Q: What does r²SCAN give for Nb2RhTe4 (niobium rhodium telluride) (C2/m)?
A: The Re(ε) at 633 nm is 8.8 and the imaginary part of the dielectric function at 633 nm is 15.

Task: estimate the r²SCAN result for Ti3MoGa4 intermetallic (Pmn21).
Answer: Re(ε) at 633 nm 5.7 and imaginary part of the dielectric function at 633 nm 23

Task: estimate the r2SCAN+rVV10 result for La6BiAs2Se3 (C2/m).
Answer: Re(ε) at 633 nm 7.0 and imaginary part of the dielectric function at 633 nm 3.0

Task: estimate the r²SCAN result for Ca2IrSn8 intermetallic (P4/mmm).
Answer: Re(ε) at 633 nm -16 and imaginary part of the dielectric function at 633 nm 28

Task: estimate the r²SCAN result for Mg2Pd5ZnSi2 (magnesium palladium zinc silicide) (P4/mbm).
Answer: Re(ε) at 633 nm -6.5 and imaginary part of the dielectric function at 633 nm 9.6

Q: What does r2SCAN+rVV10 give for Sr3Pd4Bi2 intermetallic (C2/m)?
A: The Re(ε) at 633 nm is -1.5 and the imaginary part of the dielectric function at 633 nm is 17.

Q: What does r²SCAN give for Y2Pd5Ga (I4mm)?
A: The Re(ε) at 633 nm is -2.1 and the imaginary part of the dielectric function at 633 nm is 21.

Q: What does r²SCAN give for Ba2Pd4AuGa3 intermetallic (P-4m2)?
A: The Re(ε) at 633 nm is -6.1 and the imaginary part of the dielectric function at 633 nm is 13.

Task: estimate the r²SCAN result for AgSn5As4 (I4/mmm).
Answer: Re(ε) at 633 nm -19 and imaginary part of the dielectric function at 633 nm 36

Task: estimate the r²SCAN result for MnFeCoSb (manganese iron cobalt antimonide) (F-43m).
Answer: Re(ε) at 633 nm 18 and imaginary part of the dielectric function at 633 nm 12

Q: What does r²SCAN give for Ba2ZnGa5 intermetallic (Cmcm)?
A: The Re(ε) at 633 nm is 4.4 and the imaginary part of the dielectric function at 633 nm is 22.

Q: What does r²SCAN give for Nb2Ni2Au intermetallic (P4/mbm)?
A: The Re(ε) at 633 nm is 6.7 and the imaginary part of the dielectric function at 633 nm is 24.

Q: What does r²SCAN give for La2Pd4Zn5 (Fmmm)?
A: The Re(ε) at 633 nm is -6.0 and the imaginary part of the dielectric function at 633 nm is 13.

Task: estimate the r²SCAN result for Nb (Fddd).
Answer: Re(ε) at 633 nm -2.9 and imaginary part of the dielectric function at 633 nm 31

Q: What does r²SCAN give for La2Pt3GaSn4 intermetallic (P-4m2)?
A: The Re(ε) at 633 nm is -0.70 and the imaginary part of the dielectric function at 633 nm is 18.

Q: What does r²SCAN give for CuAg2Zn8 intermetallic (C2/m)?
A: The Re(ε) at 633 nm is -24 and the imaginary part of the dielectric function at 633 nm is 22.

Task: estimate the r²SCAN result for TaNbZn (Cmmm).
Answer: Re(ε) at 633 nm 1.7 and imaginary part of the dielectric function at 633 nm 28

Task: estimate the r²SCAN result for Sr3Ga2Sn4 intermetallic (C2/m).
Answer: Re(ε) at 633 nm 8.6 and imaginary part of the dielectric function at 633 nm 22

Q: What does r²SCAN give for AgAuZn intermetallic (Cm)?
A: The Re(ε) at 633 nm is -16 and the imaginary part of the dielectric function at 633 nm is 5.7.

Task: estimate the r²SCAN result for Sr3GaTi2O9 (strontium gallium titanium oxide) (P-3m1).
Answer: Re(ε) at 633 nm 3.8 and imaginary part of the dielectric function at 633 nm 0.21

Q: What does r²SCAN give for La2Ir3CuGe4 (lanthanum iridium copper germanide) (P-4m2)?
A: The Re(ε) at 633 nm is -4.1 and the imaginary part of the dielectric function at 633 nm is 12.

Task: estimate the r²SCAN result for Ba2IrPd3Sn4 intermetallic (P-4m2).
Answer: Re(ε) at 633 nm -7.0 and imaginary part of the dielectric function at 633 nm 12

Task: estimate the r2SCAN+rVV10 result for InTa2Se4 (indium tantalum selenide) (Imm2).
Answer: Re(ε) at 633 nm 9.8 and imaginary part of the dielectric function at 633 nm 6.4

Q: What does r²SCAN give for Sr2NiGe2 (strontium nickel germanide) (C2/m)?
A: The Re(ε) at 633 nm is 1.7 and the imaginary part of the dielectric function at 633 nm is 13.

Q: What does r2SCAN+rVV10 give for Sn2PTe (R-3m)?
A: The Re(ε) at 633 nm is -22 and the imaginary part of the dielectric function at 633 nm is 51.

Q: What does r²SCAN give for Sr2PtAgAl4 (Amm2)?
A: The Re(ε) at 633 nm is -3.3 and the imaginary part of the dielectric function at 633 nm is 9.9.

Task: estimate the r²SCAN result for YRh4O8 (yttrium rhodium oxide) (R-3m).
Answer: Re(ε) at 633 nm 7.3 and imaginary part of the dielectric function at 633 nm 0.36

Task: estimate the r²SCAN result for Ho2Ni2In (P4/mbm).
Answer: Re(ε) at 633 nm -3.8 and imaginary part of the dielectric function at 633 nm 19

Q: What does r²SCAN give for ZrAl2Si (zirconium aluminum silicide) (I-4m2)?
A: The Re(ε) at 633 nm is 17 and the imaginary part of the dielectric function at 633 nm is 27.

Task: estimate the r2SCAN+rVV10 result for TlGaGeTe3 (Cmcm).
Answer: Re(ε) at 633 nm 25 and imaginary part of the dielectric function at 633 nm 18

Task: estimate the r²SCAN result for SrPdPtAl2 (P4/nmm).
Answer: Re(ε) at 633 nm -11 and imaginary part of the dielectric function at 633 nm 12

Q: What does r²SCAN give for MnGa2Al6 intermetallic (P-62m)?
A: The Re(ε) at 633 nm is -19 and the imaginary part of the dielectric function at 633 nm is 54.